First-principles data

r²SCAN+rVV10 predicts that the reaction Ru(EtCp)2 → C14H17Ru* + H* (by C-H scission; Ru(EtCp)2 = bis(ethylcyclopentadienyl)ruthenium) at a full inhibitor layer of butanal (bound by butanal → C4H7O* + ½ H2; 4.0 per nm²), less one molecule per cell, on bare W(110) (1.48 nm² cell) has a q_B(reacting W, TS) from Bader charge analysis of 0.29 e, a q_B(reacting C, TS) from Bader charge analysis of -0.35 e and a q_B(reacting H, TS) from Bader charge analysis of -0.09 e.